DFT results

When MnRh₂Al₃ [P4/mmm] (-1.5% biaxial strain in the (001) plane) is calculated with r²SCAN, the theoretical energy gap is 0.00 eV.

As measured, unstrained SiO2 (amorphous, fused silica) has a band gap of 9.0 eV (298 K). We ran r²SCAN on SiO₂ [P6₃22] (+1.6% uniaxial strain along [0001]) and found that its theoretical energy gap is 6.16 eV.

We ran HSE06+D3(BJ) on Zr₃PtS₄Se₄ [P3m1] and found that its theoretical energy gap is 1.05 eV.

When Cu₄TiTe₄ [I4̄2m] (at 4 GPa) is calculated with DSH, the theoretical energy gap is 1.76 eV.

We ran HSE on Ba₂Zn₂OSe₂F₂ [I4/mmm] and found that its theoretical energy gap is 2.85 eV.

We ran HISS+SOC on AgGaSi₅ [P4/mmm] (on the lattice of AgGaAl5) and found that its theoretical energy gap is 0.00 eV.

When FeAlGa [Fdd2] is calculated with r2SCAN+rVV10, the theoretical energy gap is 0.36 eV.

When Ga₅AlN₂Sb₄ [P3m1] is calculated with HSE, the theoretical energy gap is 0.00 eV.

We ran LC-ωPBE on Sc3In2GaN6 [P3m1] (+1.12% shear strain between [1-100] and [0001]) and found that its theoretical energy gap is 7.30 eV.

We ran M05 on Ba2ZnO2Cl2 [C2/m] and found that its theoretical energy gap is 6.67 eV.

We ran DD-r2SCANH on Ti2PtNiGe2 [R3m] (-1% uniaxial strain along [0001]) and found that its theoretical energy gap is 1.15 eV.

When Ti₂Pt₂GeSi [R3m] (-0.75% uniaxial strain along [0001]) is calculated with GW (G0W0 from r2SCAN), the theoretical energy gap is 1.32 eV.